compound; space group; case; theory; remark; result
amorphous oxide with a metal composition of In:Ga:Zn = 3:1:1; -; "O atom (bonded to 4 In; 3.37 Å from the defect) at interstitial H (charge -1; as a hydroxyl; nearest metals In at 2.7 Å, In at 2.7 Å, In at 2.7 Å, In at 2.8 Å and Ga at 3.1 Å)"; LAK on r²SCAN geometries; "such values missed their lab check; a learned potential made the glass; metals trap two of the electrons, and in HSE06 such forms are almost never as stable as charge +1; includes a lasting rearrangement of the glass"; nuclear quadrupole coupling constant C_Q of ¹⁷O -2.98 MHz
h-boron nitride; P6_3/mmc, no. 194; complex of a substitutional silicon impurity at the boron site and a substitutional beryllium impurity at the boron site, charge -1, S = 1/2, close to C1 site symmetry, experimental lattice parameters; hybrid DFT (HSE06); this charge is never the stable one; "total net spin on boron atoms 0.12 electrons; total net spin on beryllium atoms 0.00 electrons; total net spin on nitrogen atoms 0.31 electrons; total net spin on silicon atoms 0.57 electrons"
0.5 ML O(3-fold hollow)/Mo(110)-(2×1); -; "C atom (bonded to O and Ru, and to 3 Mo of the surface; one of 2 alike) of intact adsorbed tricarbonyl(1,3-cyclohexadiene)ruthenium, surface coverage 0.89 nm⁻²"; r²SCAN on r²SCAN+rVV10 geometries; a bond of the surface opens; "atoms-in-molecules (AIM) charge on C in the ground state -0.02 e; final-state partial charge on C from Bader analysis, including the charge of the core hole -0.59 e; ΔN_Bader of the adsorbate (core-hole state minus ground state, overestimates charge transfer) 1.06; range of initial-state C 1s core-level shifts among like atoms (max − min) 0.19 eV"
gas-phase dissociative ionization e⁻ + As(NH2)(OtBu)2 → As(NH2)(OtBu)⁺ + OtBu + 2 e⁻; -; -; B2GP-PLYP-D3(BJ)//ωB97X-D3(BJ); not checked against measurements; thermochemical threshold E_th(0 K) 9.57 eV
the reaction CH3CC* → CH2CC* + H* on Al-terminated D023-ZrAl3(110); -; -; RPBE//rev-vdW-DF2; -; energy barrier for the surface reaction from the adsorbed initial state 1.13 eV
amorphous oxide with a metal composition of In:Ga:Zn = 2:1:1; -; "In atom (neighbours O at 2.02, 2.11, 2.17, 2.17 and 2.39 Å; nearest metal In at 3.14 Å; 4.36 Å from the defect) at an O vacancy with one H 3.4 Å away (charge 0; as H on metal; the missing O was bonded to 3 In and 1 Zn; the metals nearest to the vacant site are Ga at 1.7 Å, In at 1.8 Å, In at 2.3 Å, Zn at 2.9 Å and In at 3.6 Å)"; DFT (r2SCAN); "not checked against measurements; a learned potential made the glass; this method's Ga and In couplings were 30 to 70% too small in two measured radicals; the isotropic part lacks core polarization; this form is never the stable one in HSE06"; "isotropic hyperfine parameter a for In-115 130 MHz; ¹¹⁵In hyperfine interaction along the principal axis of weakest coupling 127 MHz; ¹¹⁵In A-tensor principal value (middle by absolute value) 128 MHz; ¹¹⁵In hyperfine coupling tensor principal component (largest in magnitude) 134 MHz"
symmetric [1-10] tilt boundary Σ19 (116) with B solute in its core in body-centred cubic W; -; interstitial site, solute coverage 1.62 atoms/nm²; LAK + Landauer transport; "the same calculation in r2SCAN missed its lab check on pure metals' clean boundaries; the functionals differ widely on the added resistance; may not be converged"; "solute contribution to the specific grain boundary resistance -0.3 fΩ m²; RA 1.27 fΩ m²; mean electron reflection probability 49.6 %; Landauer conductance divided by cross-sectional area 0.3907 ×10¹⁵ S/m²"
4H-SiC; P63mc; Cl on C's site next to P on C's site, 4H polytype, charge 0, Cs symmetry, local vibrational mode: the 3rd highest of 3, in a phonon gap; PBEsol at r²SCAN's lattice; its lab check passed, but had no case like this; vibrational frequency in the harmonic approximation 633 cm-1